hexagonal Sc2AsTe (P6_3/mmc) by r²SCAN => phonon-limited resistivity at 300 K 26 μΩ cm
monoclinic Ru2GeSi (P2_1), temperature: 300 by r²SCAN => lattice thermal conductivity in its best direction at 300 K by the Boltzmann equation in r2SCAN 11.17 W/(m K), mean lattice thermal conductivity with one isotope of each element at 300 K by the Boltzmann equation in r2SCAN 11.31 W/(m K), share of the heat-carrying phonons' scattering that is by four-phonon collisions at 300 K by the Boltzmann equation in r2SCAN 3.0 %, free path beyond which half of the heat is carried at 300 K by the Boltzmann equation in r2SCAN 54.5 nm, lattice thermal conductivity along a at 300 K by the Boltzmann equation in r2SCAN 10.91 W/(m K), lattice thermal conductivity along b at 300 K by the Boltzmann equation in r2SCAN 11.06 W/(m K)
tetragonal ScSbO4 (I4_1md) by r²SCAN => share of the positive part of the expansion at 300 K that modes with a negative Grüneisen parameter cancel, by r2SCAN 15 %, mean linear thermal expansion at 300 K in the full quasi-harmonic approximation by r2SCAN 3.8 10⁻⁶/K
tetragonal Ti2PbBaO6 (I4mm) by r²SCAN => volume 13 Å³/atom